Sr4BaS5 [I4/mmm]
functional: hybrid DFT (HSE06)
remark: without LO-TO splitting
highest Γ-point phonon frequency: 267 cm⁻¹

Na3Sr3AsSb2 [P-62m], at 3 GPa
functional: r²SCAN+SOC
average volume per atom: 28 Å3/atom